| Crystal | Space group | System | Theory | Remark | Result |
|---|---|---|---|---|---|
| ZnAl2Se4 (zinc aluminum selenide) | I-42m, tetragonal | biaxially strained by -2% in the (110) plane | PBEsol | without LO-TO splitting | highest-frequency Γ mode without LO–TO splitting 409 cm⁻¹ |
| Zr2TaC3 | Immm, orthorhombic | - | PET-MAD-S 1.6 (machine-learned potential) | - | volume 12.4 Å^3/atom |